r²SCAN+rVV10 predicts that monoclinic sodium lanthanum tantalum oxide NaLa₂TaO₆ (#14) has a net magnetic moment μ of 0.00 μB per atom. r2SCAN meta-GGA gives the (100) surface of Y4CoCu3 (Pm) a surface energy per unit area of 1.29 J/m^2. r²SCAN with independent particles and HSE06's gap, at long wavelengths predicts that rhombohedral sodium calcium ruthenium oxide NaCa₃RuO₆ (#167) (gap: HSE06, wavelength: 193, thickness: 500) has an index of refraction n(λ → ∞) at the independent-particle level of 2.15 and a static birefringence Δn (IPA) of 0.043. the Boltzmann equation for a metal (r²SCAN, scaled by Ziman's formula, with PBEsol's spin-orbit correction) gives orthorhombic intermetallic TaVW (#74) a phonon contribution to the electrical resistivity at 77 K (Ziman formula) of 1.69 μΩ·cm.